| crystal | space group | case | method | remark | result |
|---|---|---|---|---|---|
| ordered Cd0.4Zn0.6S0.8Se0.2(11-20) surface | R3m, no. 160 | 4.0 Å film | PBEsol | - | γ_surf 0.35 J m⁻² |
| ordered Mg2Si0.75Ge0.25 | Pm-3m, no. 221 | - | r2SCAN | - | effective mass of electrons 0.23 m₀ |
| VMnC2(11-20) surface | P-6m2, no. 187 | 4.0 Å film | PBEsol | doubtful | work function φ 4.41 eV |
| Mo2Ti(010) surface | Fmmm, no. 69 | 9.1 Å film | PBE | - | work function φ 4.53 eV |